surface step H2O* + O* → 2 OH* on the Ir(111) surface at a preadsorbed O coverage of 9.7 nm⁻², 1.03 nm² cell by rev-vdW-DF2 (remark: the layer rearranges into a higher form than its reference, and a lower one may exist; the search may have missed a lower arrangement of the layer) → O-H bond length in the transition state (breaking bond) 1.17 Å, transition-state H–O distance for the bond being formed 1.26 Å, transition-state imaginary-mode wavenumber with immobile slab atoms, sign dropped 635 1/cm, q_ads(TS), net Bader charge -0.68 e, change in forward activation energy on including zero-point energy -0.11 eV
HCOOH(a) → HCOO(a) + H(a) on Ru(10-15) precovered with 1.2 2,3-dimethylbutadiene/nm², 1.69 nm² cell, dmbd: 2,3-dimethylbutadiene by rev-vdW-DF2 → O-H bond length in the transition state (breaking bond) 1.32 Å, transition-state imaginary-mode wavenumber with immobile slab atoms, sign dropped 1084 1/cm, q_ads(TS), net Bader charge -0.38 e, change in forward activation energy on including zero-point energy -0.18 eV
dissociation of adsorbed H2O into adsorbed OH and H on the Rh(111) surface precovered with 1.9 MeCp ligands per nm², 1.57 nm² cell by rev-vdW-DF2 → O-H bond length in the transition state (breaking bond) 1.49 Å, transition-state imaginary-mode wavenumber with immobile slab atoms, sign dropped 950 1/cm, q_ads(TS), net Bader charge -0.33 e, change in forward activation energy on including zero-point energy -0.18 eV
the reaction H2O* → OH* + H* on Si-terminated PtSi(011) (axes b < a < c) precovered with 15.8 Si per nm², 1.58 nm² cell by rev-vdW-DF2 (remark: the surface itself rearranges; the search may have missed a lower arrangement of the layer) → O-H bond length in the transition state (breaking bond) 1.19 Å, transition-state imaginary-mode wavenumber with immobile slab atoms, sign dropped 749 1/cm, q_ads(TS), net Bader charge -0.35 e, change in forward activation energy on including zero-point energy -0.14 eV
splitting of surface-bound H2O into surface-bound OH and one H adatom on Mo(321) with C6H5C2H5 preadsorbed at an areal density of 1.2 nm⁻², 1.67 nm² cell, PhEt: ethylbenzene by rev-vdW-DF2 → O-H bond length in the transition state (breaking bond) 1.26 Å, transition-state imaginary-mode wavenumber with immobile slab atoms, sign dropped 1379 1/cm, q_ads(TS), net Bader charge -0.42 e, change in forward activation energy on including zero-point energy -0.20 eV
dissociation of adsorbed CH2OH into HCHO* and H* on Al-terminated ZrAl3(110) (D0₂₃ structure) by rev-vdW-DF2 → O-H bond length in the transition state (breaking bond) 1.37 Å, transition-state imaginary-mode wavenumber with immobile slab atoms, sign dropped 1304 1/cm, q_ads(TS), net Bader charge -1.58 e, change in forward activation energy on including zero-point energy -0.18 eV